CaSrNb₂O₆ in P4/mmm, #123 / SevenNet-0 (machine-learned potential) / minimum optical phonon frequency ω_min at the Γ point (imaginary modes negative): -79.21 1/cm
ordered ZnTe₀.₇₅Se₀.₂₅ in P4̄3m, #215 / DFT (PBEsol) / minimum optical phonon frequency ω_min at the Γ point (imaginary modes negative): 52.79 1/cm / birefringence (n_e − n_o): 0.000
BaPbTi₂O₆ in P4mm, #99 / DFT (r2SCAN) / volume: 13 Å³ per atom
ZrMoN₂ in R3̄m, #166, under an applied pressure of 10 GPa / DFT (PBE) / volume: 11 Å³ per atom
Al₂TaNbO₈ in Imm2, #44 / PET-OMat-S (machine-learned potential) (remark: without LO-TO splitting) / highest-frequency Γ mode without LO–TO splitting: 841 1/cm
Lu₂TaNbO₈ in P2, #3 / SCAN / m_e*: 3.71 m_0
Sc₃Y₂AlN₆ in P3m1, #156 / PET-MAD-S 1.6 (machine-learned potential) (remark: without LO-TO splitting) / highest-frequency Γ mode without LO–TO splitting: 780 1/cm
GeTe, ultrathin sheet, under an in-plane biaxial strain of -1% / HSE03 / electron affinity χ: 3.4 eV